First-principles data

compound, symmetry, system, theory, remark, result
surface reaction RhCl(CO)2(a) → RhCl(CO)(a) + CO(a) on Si-terminated MnP-structured RhSi(011) (axes b < a < c), -, -, RPBE//rev-vdW-DF2, this method puts whole depositions too far uphill, ΔE_r (each adsorbed species calculated separately) 0.08 eV
gaseous PH, -, name: phosphorus monohydride, r2SCAN-D4//ωB97X-D3(BJ), not checked against measurements, vertical ionization potential 10.39 eV; adiabatic IE 10.39 eV; EA_v 0.97 eV; electron affinity E(optimized neutral) − E(optimized anion) 0.98 eV; vertical detachment energy (VDE) of the anion 0.97 eV
SiHClBr⁻(g) → SiHBr(g) + Cl⁻(g), -, -, ωB97M-V//ωB97X-D3(BJ), not checked against measurements, reaction energy for dissociation at 0 K 2.19 eV
bare (0001) β-Si3N4, -, "surface N atom (bonded to 3 Si; 0.4 Å below the adsorbate-free surface's top heavy atom; one of 2 alike) beside reacted WF6 (split into F4W (on N and Si) and 2 × F (on Si)), areal coverage of 0.67 per square nanometer", r2SCAN ΔSCF on r2SCAN+rVV10 geometries, "its lab check passed, but had no case like this; the surface is metastable, as it has a lower form; other products may be lower", binding energy E_b of the nitrogen 1s level with respect to the vacuum level of the surface without adsorbates (calibrated to one measured line) 402.49 eV; N 1s core-level shift with respect to the substrate line -0.15 eV; N 1s initial-state shift vs. the substrate line -0.08 eV; final-state contribution to the N 1s core-level shift relative to the substrate peak -0.07 eV
TaN (tantalum mononitride), "P-6m2, no. 187", cobalt diffusing interstitially, optB86b-vdW on r2SCAN geometries, not checked against measurements, "barrier to long-range 3D migration 4.23 eV; solution energy at the highest saddle point, relative to bulk Co 10.56 eV"
"(Mg, W)-codoped w-GaN with Mg on 37.5% and W on 12.5% of cation sites", -, "unstressed, disorder represented by a single Ga24Mg18W6N48 quasirandom cell", HSE06, not checked against measurements, "ε_11^S (static, ⊥ c) 11.28; clamped static relative permittivity along the c axis 14.90"
breakdown of CH3C(CH)NC already adsorbed on Co/Si-terminated CoSi(100) into CH3CCH* and CN*, -, -, RPBE//rev-vdW-DF2, -, E_a from the adsorbed reactant 1.30 eV
amorphous HfO2 with 6.7 OH per nm², -, "reaction O-H* + MoO2Cl2 → O-MoO2Cl* + HCl at a full inhibitor layer of acetylacetone (enol) (bound by Hacac + OH* → C5H7O2* + H2O; 3.3 per nm²), less one molecule per cell,, 1.19 nm² cell", HSE06-D3(BJ)//r2SCAN+rVV10, not checked against measurements; one patch of a glass that a learned potential made, reaction energy between isolated reactants and isolated products -0.55 eV